First-principles data

At the PBE level, tetragonal MgSnS2 (space group P4/mmm, tetragonal) shows a density of states within about 0.2 eV of the Fermi level of 0.063 states/eV per atom, a shear modulus (Hill average) of 34.28 GPa, a Young's modulus (Hill average) of 86.37 GPa, an elastic constant C11 of 103.7 GPa, an elastic constant C12 of 54.55 GPa and an elastic constant C13 of 22.90 GPa.
At the PBE+D3(BJ) level, GeSe2 (space group P-3m1) shows a density of states within about 0.2 eV of the Fermi level of 0.287 states/eV per atom, a mean Fermi velocity of 3.297 10⁵ m/s, a shear modulus (Hill average) of 17.63 GPa, a Young's modulus (Hill average) of 45.47 GPa, an elastic constant C11 of 107.8 GPa and an elastic constant C12 of 40.19 GPa. In the lab, GeSe2 (amorphous) shows a shear modulus of 10 GPa and a Young's modulus of 27.5 GPa.